DFT-PBE run on BaMg2Si2 (#139) finished: net magnetization = 0.00 μ_B/atom
DFT-r2SCAN run on SrScSn (#139) finished: net magnetization = 0.00 μ_B/atom